Computed values

PBEsol ΔSCF on r²SCAN+rVV10 geometries run on adsorbate-free Ru(0001), surface Ru atom (bonded to 9 Ru, and to Cl of the adsorbate; level with the adsorbate-free surface's top heavy atom; one of 4 alike) beside intact adsorbed TaCl5, surface coverage 0.99 nm⁻² (remark: its lab check passed, but had no case like this) finished: Ru 3d5/2 BE (vs. E_F, one-point calibration to experiment) = 279.69 eV, XPS chemical shift of Ru 3d5/2 from the substrate component = -0.30 eV